Simulation summary

- t-phase (P42/nmc) Hf₀.₅Zr₀.₅O₂(100) capacitor with shorted top and bottom Ir(110) electrodes, 8 cation planes thick, ordered alloy, clamped to the polar phase's lattice, pseudocubic indices, fourfold axis in the plane along the polar phase's long axis, fcc Ir strained to fit the film, abrupt single-domain model, at the wider of its two interfaces: r2SCAN+rVV10 (remark: not checked against measurements; the film reconstructed here) N_contacts/A for Hf(film)–Ir(electrode) 7.6 per nm², length of the shortest contact between hafnium in the film and iridium in the electrode 2.86 Å, ⟨d⟩ of Hf(film)–Ir(electrode) contacts 3.19 Å
- a shorted capacitor of polar (Pca21) Hf0.5Zr0.5O2 (001) between O-ended IrO2(100) electrodes, 8 cation planes thick, ordered alloy, rutile IrO2 strained to fit the film, abrupt single-domain model, polarization counted from cubic fluorite, with 1/2 N added for each outermost cation at its top interface, polarized away from the top interface, at the interface that the polarization points away from: r2SCAN+rVV10 (remark: not checked against measurements; an electrode reconstructed; the film reconstructed here) N_contacts/A for Hf(film)–Ir(electrode) 3.8 per nm², length of the shortest contact between hafnium in the film and iridium in the electrode 3.15 Å, ⟨d⟩ of Hf(film)–Ir(electrode) contacts 3.39 Å